Simulation summary

We ran CCSD(T) at the basis limit on the AlH insertion step at the H$_{3}$CH$_{2}$Si–NHSiH$_{3}$ bond and found that its entrance-channel well depth is 43.74 kJ mol⁻¹, its barrier to insertion is 43.61 kJ mol⁻¹ and its ΔE$_{rxn}$ is -154.18 kJ mol⁻¹.
When the insertion of AlCl into H3Ge-OH is calculated with ωB97M-V (PySCF), the entrance-channel well depth is 50.87 kJ mol⁻¹.
We ran CCSD(T) at the basis limit on the AlI insertion step at the H$_{3}$Si–OH bond and found that its entrance-channel well depth is 39.71 kJ mol⁻¹, its barrier to insertion is 39.49 kJ mol⁻¹ and its ΔE$_{rxn}$ is -123.85 kJ mol⁻¹.
We ran CCSD(T) at the basis limit on the GaF insertion step at the H$_{3}$Ge–PH$_{2}$ bond and found that its entrance-channel well depth is 14.33 kJ mol⁻¹, its barrier to insertion is 147.89 kJ mol⁻¹ and its ΔE$_{rxn}$ is -35.09 kJ mol⁻¹.
When the CF(OH) insertion step at the H$_{3}$CH$_{2}$Si–NH$_{2}$ bond is calculated with ωB97M-V (PySCF, def2-TZVPD), the entrance-channel well depth is -58.94 kJ mol⁻¹.
We ran CCSD(T) at the basis limit on the GaH insertion step at the H$_{3}$Si–NH$_{2}$ bond and found that its entrance-channel well depth is 30.85 kJ mol⁻¹, its barrier to insertion is 70.41 kJ mol⁻¹ and its ΔE$_{rxn}$ is -82.77 kJ mol⁻¹.
We ran CCSD(T) at the basis limit on the insertion of AlH into H3Si-OH and found that its entrance-channel well depth is 41.40 kJ mol⁻¹, its barrier to insertion is 8.72 kJ mol⁻¹ and its ΔE$_{rxn}$ is -169.24 kJ mol⁻¹.
When the AlH insertion step at the H$_{3}$CH$_{2}$Si–OCH$_{3}$ bond is calculated with CCSD(T) at the basis limit, the entrance-channel well depth is 49.46 kJ mol⁻¹, the barrier to insertion is 1.63 kJ mol⁻¹ and the ΔE$_{rxn}$ is -149.66 kJ mol⁻¹.
When the insertion of SiH(OH) into H3Si-OH is calculated with ωB97M-V (Psi4), the entrance-channel well depth is 33.79 kJ mol⁻¹.
When the insertion of SiH(OH) into H3Si-SH is calculated with CCSD(T) at the basis limit, the entrance-channel well depth is 26.01 kJ mol⁻¹, the barrier to insertion is 12.04 kJ mol⁻¹ and the ΔE$_{rxn}$ is -187.83 kJ mol⁻¹.
We ran CCSD(T) at the basis limit on the SiH$_{2}$ insertion step at the H$_{3}$Si–NH$_{2}$ bond and found that its entrance-channel well depth is 94.08 kJ mol⁻¹, its barrier to insertion is -42.19 kJ mol⁻¹ and its ΔE$_{rxn}$ is -217.10 kJ mol⁻¹.
We ran CCSD(T) at the basis limit on the insertion of AlF into H3Si-NH2 and found that its entrance-channel well depth is 23.77 kJ mol⁻¹, its barrier to insertion is 71.91 kJ mol⁻¹ and its ΔE$_{rxn}$ is -107.95 kJ mol⁻¹.